Compound, Symmetry, System, Method, Remark, Result
cubic ZnSe, -, "Ge substitutional on Zn (Ge_Zn), neutral charge state", r2SCAN, -, Ge displacement from the ideal lattice site 0.00 Å
a shorted capacitor of polar (Pca21) HfO2 (001) between W(110) electrodes, -, "8 cation planes thick, bcc W strained to fit the film, abrupt single-domain model, polarization counted from cubic fluorite, with 1/2 O removed and 1/2 N added for each outermost cation at its top interface, polarized toward the top interface, at the interface that the polarization points toward", r2SCAN+rVV10, not checked against measurements; the film reconstructed here, maximum protrusion of film oxygen beyond the film's outermost cations 1.05 Å
h-BN, P6₃/mmc, "vacancy–B defect pair (V_N–B_N), lattice parameters fixed at measured values, defect charge 0, total spin 1/2, approximate point group Cs", DD-PBE0 on HSE06 geometries, -, total boron spin population 0.83 electrons; total nitrogen spin population 0.16 electrons
SiO₂ on Si₀.₇₅Ge₀.₂₅(001) pseudomorphic to Si, -, "Si dangling bond (backed by two Si and one Ge, a centre of the Pb family) with B in place of the Si near the interface, 0.9 Å from interface 1 on the Si₀.₇₅Ge₀.₂₅ side", HISS, one site in one model; shallow levels aren't counted, equilibrium charge state with EF = E_VBM of Si₀.₇₅Ge₀.₂₅ 0.00 e; stable defect charge state at EF = EC of Si₀.₇₅Ge₀.₂₅ -1 e
"bare cubic TaN(100), distorted", -, "C atom (bonded to 3 H and Al, and to Ta of the surface) of intact adsorbed AlMe2Cl, coverage 0.65 per nm²", PBEsol ΔSCF on r2SCAN+rVV10 geometries, "its lab check passed, but had no case like this; the thin slab distorts; the surface is metastable, as it has a lower form; the slab is probably too thin, so it may be 0.4 eV off", "C 1s binding energy (referenced to the Fermi level, calibrated to one measured line) 284.59 eV"
elementary step BH₂OC(CF₃)(CHC(CF₃)(O))* → BHOC(CF₃)(CHC(CF₃)(O))* + H* over the Rh(100) slab, -, -, RPBE//rev-vdW-DF2, "a lower, chelated state may have been missed", "ETS − EIS, with the adsorbed reactant as initial state 0.01 eV"
amorphous Ga-Zn oxide (Ga:Zn = 1:2), -, "Zn atom (bonded to 4 O at 1.93 to 2.00 Å), defect-free, quenched sample 5", r2SCAN, such values missed their lab check; a learned potential made the glass, ⁶⁷Zn quadrupolar coupling constant C_Q -11.0 MHz; electric field gradient asymmetry parameter 0.41
bare Au(111), -, "ordered monolayer of the phosphonic acid C6H7O3P (R-PO(OH)2 → RPO3* + H2, R = phenyl), 4.58 molecules per nm², 2 per cell", rev-vdW-DF2, this kind of calculation missed its lab check; without the herringbone reconstruction, "monolayer thickness d between the uppermost atoms of the uncoated substrate and of the molecules, neglecting H 7.1 Å"